## gas-phase dissociation LaCl2(NHMe) → LaCl(NHMe) + Cl
r²SCAN-D4//ωB97X-D3(BJ) results
remark: not checked against measurements
D_0: 5.37 eV

## AlN(10-10), with one F on each top Al and one H on each top N, after replacing 2.2 N per nm² by 3 F each, 0.93 nm² cell
r²SCAN+rVV10 results
remark: a rebuilt layer, which a real surface needn't reach
vacuum-level shift ΔE_vac from the unmodified surface, with the slab-interior potential as reference: -0.10 eV